Calculated properties

compound	space group	case	functional	result
InGa2Al3N6	Cm	-0.5% uniaxial strain along [001]	PBEsol	mean electron effective mass 0.23 m_e
BaSrZrNbO<sub>6</sub>	F-43m	-	PBEsol	formation energy -3.18 eV/atom
WMo<sub>2</sub>CrN<sub>4</sub>	P-3m1	-	SevenNet-0 (machine-learned potential)	lowest optical phonon at the zone centre (negative if imaginary) -73.95 cm⁻¹
CaBi<sub>2</sub>	Cmcm	-	r2SCAN	formation energy -0.62 eV/atom